Calculated properties

r²SCAN on HSE06 geometries predicts that Ni on Sn's site in rutile SnO2 (space group P42/mnm) (charge -1, spin 3/2, about D2h symmetry, nucleus: Sn with 6 O at 2.04 to 2.09 Å, 3.15 Å from the atom with the most spin, mean of 2 alike) (remark: the ground state is unsure) has a Voronoi atomic spin population ρ of -0.001 electrons.